First-principles data

Co2(AsO4)F (I41/amd) | r2SCAN+U | E$_{f}$: -1.6 eV per atom